Compound	Symmetry	Case	Theory	Result
MgSc5Cu3Ni3	Imm2	-	DFT-HSE06	density of states within about 0.4 eV of the Fermi level 0.513 states/eV per atom; energy of mixing from MgSc5Cu6 and MgSc5Ni6 in the Immm structure 3.712 meV/atom
SnGe7	Imm2	neutral germanium antisite on the tin site (Ge_Sn), periodic cell with 32 atoms	DFT-r2SCAN	density of states within about 0.4 eV of the Fermi level 0.049 states/eV per atom
Ba2Pt8As	Cm	strontium dopant on a barium site (Sr_Ba), 1 out of 6	DFT-HSE06	density of states within about 0.4 eV of the Fermi level 0.358 states/eV per atom
TaSe3 (tantalum triselenide)	P2_1/m	gold dopant on a tantalum site (Au_Ta) (site 1 of 2), 1 out of 12	DFT (LDA)	density of states within about 0.4 eV of the Fermi level 0.284 states/eV per atom